Computed values

When cleavage along the (111) plane of gallium oxide (C2/m) (isostructural with β-Ga2O3, lattice constants a > c > b, 104° between a and c) is calculated with r²SCAN (remark: this method missed its lab check; a lower structure may be missing; leaves out plastic flow and lattice trapping), the minimum Griffith mode-I fracture toughness over crack-front directions is 0.84 MPa m^0.5 and the Griffith fracture toughness K_Ic (max. over crack front orientations) is 0.89 MPa m^0.5.

We ran r²SCAN on cleavage on the (100) plane of CaO (Fm-3m) (remark: this method missed its lab check; leaves out plastic flow and lattice trapping) and found that its Griffith fracture toughness K_Ic is 0.58 MPa m^0.5.

When cleavage along the (110) plane of cobalt aluminide (Pm-3m) is calculated with r²SCAN (remark: this method missed its lab check; leaves out plastic flow and lattice trapping), the minimum Griffith mode-I fracture toughness over crack-front directions is 1.29 MPa m^0.5 and the Griffith fracture toughness K_Ic (max. over crack front orientations) is 1.35 MPa m^0.5.

When cleavage along the (111) plane of aluminum nitride (F-43m) is calculated with r²SCAN (remark: this method missed its lab check; may depend on the slab's thickness; leaves out plastic flow and lattice trapping), the minimum Griffith mode-I fracture toughness over crack-front directions is 1.48 MPa m^0.5 and the Griffith fracture toughness K_Ic (max. over crack front orientations) is 1.51 MPa m^0.5.